Calculated properties

compound, symmetry, theory, width of the photon-energy range with hyperbolic dispersion [eV], mean imaginary dielectric constant ε₂ due to interband transitions at wavelengths of 800 to 2500 nm
Ta2IrAu, P4/mmm, r2SCAN, 0.00, 32
Y2Cu, Pnma, r2SCAN, 0.00, 30
LaMg10Pd2, Fmmm, r2SCAN, 0.00, 50
YMg6Hf, Cmmm, r2SCAN, 0.00, 33
YbPtAl, Pnma, r2SCAN, 0.00, 47
Zr2Co3Si, P63/mmc, r2SCAN, 0.00, 49
Cs2YZn3F12, R-3m, r2SCAN, 0.69, 1.6
NbMo2, Fmmm, r2SCAN, 0.00, 37
Ca4IrAu, C2/c, r2SCAN, 0.00, 33
Y2NiIr3Ga4, P-4m2, r2SCAN, 0.00, 40
Zr4RhZn3, P4/mmm, r2SCAN, 0.00, 37
Cu4Si, I4/m, r2SCAN, 0.00, 32
Ta6MoPt, I4/mmm, r2SCAN, 0.00, 49
Rh3PdZn4, P4/mmm, r2SCAN, 0.00, 20
La2Mg4IrPt, Amm2, r2SCAN, 0.00, 33
Pd3SnTe, Pmc21, r2SCAN, 0.00, 41